First-principles data

V_Ga near the SiO2/Al0.25Ga0.75N interface on the polar faces of Al0.25Ga0.75N, 5.8 Å deep in Al0.25Ga0.75N, measured from interface 1 (metal-polar (0001) face of Al0.25Ga0.75N against SiO2), 4 N neighbours by r2SCAN (remark: one site in one model; a metastable level in HSE06; the defect moves or rebonds away from this site; an unsure charge correction; a broken-symmetry spin state; the same calculation in HSE06 missed its lab check) => Et − Ev (+3/0), Al0.25Ga0.75N 0.35 eV